tetragonal CdZn<sub>4</sub>Se<sub>5</sub> (cadmium zinc selenide) [I-4], temperature: 900, bands: hse06, carriers: electrons, doping: 19 by AMSET without the carriers' screening of phonons (r2SCAN's bands fitted to HSE06's, with spin-orbit coupling) => Seebeck coefficient calculated with AMSET at 900 K and an electron concentration of 10¹⁹ cm⁻³ -197 μV/K
Ag2InGaSe4 [I-4] by AMSET without the carriers' screening of phonons (r2SCAN's bands fitted to HSE06's, with spin-orbit coupling) => Seebeck coefficient calculated with AMSET at 900 K and an electron concentration of 10¹⁹ cm⁻³ -182 μV/K, polar optical phonon scattering rate of electrons in the pure crystal at 900 K 81.3 per ps, ratio of POP to total scattering rate for electrons in the pristine crystal at T = 900 K 93 %
PbSb2Te4 [R-3m], temperature: 900, carriers: electrons, doping: 19 by AMSET, without screening, in r2SCAN with spin-orbit coupling => Seebeck coefficient calculated with AMSET at 900 K and an electron concentration of 10¹⁹ cm⁻³ -120 μV/K
tetragonal RbLaSe<sub>4</sub> (rubidium lanthanum selenide) [P4/nbm] by AMSET without the carriers' screening of phonons (r2SCAN's bands fitted to HSE06's, with spin-orbit coupling) => Seebeck coefficient calculated with AMSET at 900 K and an electron concentration of 10¹⁹ cm⁻³ -543 μV/K, polar optical phonon scattering rate of electrons in the pure crystal at 900 K 412.4 per ps
tetragonal copper aluminum telluride [I-42d], temperature: 900, carriers: electrons, doping: 19 by AMSET, without screening, in r2SCAN with spin-orbit coupling => Seebeck coefficient calculated with AMSET at 900 K and an electron concentration of 10¹⁹ cm⁻³ -496 μV/K
MgBeSn2P4 [I-4] by AMSET without the carriers' screening of phonons (r2SCAN's bands fitted to HSE06's, with spin-orbit coupling) => Seebeck coefficient calculated with AMSET at 900 K and an electron concentration of 10¹⁹ cm⁻³ -483 μV/K, polar optical phonon scattering rate of electrons in the pure crystal at 900 K 79.7 per ps, ratio of POP to total scattering rate for electrons in the pristine crystal at T = 900 K 87 %, n-type electrical conductivity from AMSET at a carrier density of 10¹⁹ cm⁻³ and T = 900 K 49 S/cm
tetragonal CuCd<sub>2</sub>AlTe<sub>4</sub> (copper cadmium aluminum telluride) [I-42m] by AMSET without the carriers' screening of phonons (r2SCAN's bands fitted to HSE06's, with spin-orbit coupling) => Seebeck coefficient calculated with AMSET at 900 K and an electron concentration of 10¹⁹ cm⁻³ -204 μV/K, polar optical phonon scattering rate of electrons in the pure crystal at 900 K 75.0 per ps, ratio of POP to total scattering rate for electrons in the pristine crystal at T = 900 K 90 %
CsCd4P3 [P4/mmm] by AMSET without the carriers' screening of phonons (r2SCAN's bands fitted to HSE06's, with spin-orbit coupling) => Seebeck coefficient calculated with AMSET at 900 K and an electron concentration of 10¹⁹ cm⁻³ -385 μV/K, polar optical phonon scattering rate of electrons in the pure crystal at 900 K 248.5 per ps, ratio of POP to total scattering rate for electrons in the pristine crystal at T = 900 K 91 %, n-type electrical conductivity from AMSET at a carrier density of 10¹⁹ cm⁻³ and T = 900 K 30 S/cm